Zr2TiS3H3Br3 (Cm); r²SCAN+D3(BJ); lowest ω_opt(Γ) (< 0 if imaginary): 127.7 cm⁻¹
H6Mg2Sr (P-31m, #162), -0.75% biaxial strain parallel to (11-20); LDA (remark: without LO-TO splitting); highest optical phonon frequency at Γ: 1357 cm⁻¹
BaCaCu4In2 (Pmm2); r2SCAN; density of states within about 0.4 eV of the Fermi energy: 0.503 states/eV per atom; highest Γ-point phonon frequency of the simulation cell: 206.7 cm⁻¹; mixing energy relative to CaCu2In and BaCu2In in the Pmma structure: 41.94 meV atom⁻¹
CaPd2Zn2 (I4/mmm, #139); PET-MAD-S 1.6 (machine-learned potential); E_form: -0.58 eV per atom